Simulation summary

| Formula | Symmetry | experiment | Functional | Remark | Magnetization M [μB/atom] |
|---|---|---|---|---|---|
| CsBa₇Bi₃Se₃ | R3, #146 | - | r2SCAN+rVV10 | - | 0.00 |
| Pr2OBr2 | P-4m2 | - | rev-vdW-DF2 | 4f moments left out | 0.00 |
| LaPt₃Al₂ | P6/mmm, #191 | - | r²SCAN | - | 0.00 |
| Mg₂C | Fm3̄m, #225 | - | r²SCAN | - | 0.00 |
| MnNiRh2Ga2 | Immm | - | r²SCAN | - | 0.83 |
| stannite-type Cu₂HgSnTe₄ | - | - | r²SCAN | - | 0.00 |
| LiBiTiO₄ | P2₁/c, #14 | - | r2SCAN+rVV10 | - | 0.00 |
| MgRu₄Ga₁₂ | Amm2, #38 | - | r²SCAN | - | 0.00 |
| Lu₃Sc₂Ga₃O₁₂ garnet | - | - | r²SCAN | - | 0.00 |
| Ba₂PI | R3̄m, #166 | - | HSE | - | 0.00 |
| Heusler Co₂HfSn | Fm3̄m, #225 | saturation moment per atom 0.388 μB (at 4.2 or 5 K) | r²SCAN | - | 0.50 |
| BiCuO₂ | P2₁/m, #11 | - | HSE | - | 0.00 |
| CsKC₈ | P3̄m1, #164 | - | r2SCAN+rVV10 | - | 0.00 |
| Sr₄Bi₃F₁₇ | R3̄, #148 | - | r2SCAN+rVV10 | - | 0.00 |
| Cr₂Zr₂TiO₁₂ | P1̄, #2 | - | r²SCAN | - | 0.00 |
| Pt₆TiV₃Te₃Se₉S₈ | P3, #143 | - | r²SCAN | the magnetic order is undecided | 0.10 |
| PbCeGe₂O₈ | I4̄, #82 | - | r²SCAN | - | 0.00 |
| Pb₃ZrTi₂O₁₂ | P2/c, #13 | - | r2SCAN+rVV10 | - | 0.00 |
| La7NiThTa7O32 | P1 | - | r2SCANh | - | 0.00 |
| PdCu₂Be₆ | I4/mmm, #139 | - | r2SCAN+rVV10 | - | 0.00 |
| PdPt₅ | P3̄m1, #164 | - | r²SCAN | the magnetic order is undecided | 0.31 |
| Ba₂LuScH₂O₄ | C2, #5 | - | r²SCAN | - | 0.00 |
| CdZnS₂ | I4̄2d, #122 | - | r2SCAN+rVV10 | - | 0.00 |
| Li4SrCa3Al4N8 | P1 | - | r²SCAN | - | 0.00 |